Simulation summary

[rev-vdW-DF2] Be3Zn3S5Se (P3m1), +2% biaxial strain in the (0001) plane: computed E_g^dir = 2.284 eV
[DD-RSH-CAM] InWN3 (P21/m): computed E_g^dir = 2.935 eV
[GGA-PBEsol] Cu2InScO4 (P2/m), on the lattice of Cu2InAlO4: computed E_g^dir = 1.717 eV
[r²SCAN0] CuCdGaS3 (#8): computed E_g^dir = 2.324 eV
[HSE] MgLuNO (#123): computed E_g^dir = 2.141 eV
[HSE] ordered Sn0.2Si0.4Ge0.4 (#8): computed E_g^dir = 1.030 eV
[HSE06+D3(BJ)] TiAs2O6H2 (#147): computed E_g^dir = 4.940 eV, harmonic mean of the directional hole effective masses = 1.044 m_e, shear modulus (VRH average) = 34.31 GPa, polycrystalline Young's modulus (Hill) = 78.22 GPa, C11 = 118.2 GPa, C12 = -5.60 GPa
[TASK] Mg2ZnO3 (#71): computed E_g^dir = 3.048 eV